Computed values

[r²SCAN] In3CoSc3Ge2 (10-10) surface (P-62m), 18.2 Å slab: mean density of states in a window of roughly ±0.2 eV centred on E_F = 0.366 states/eV per atom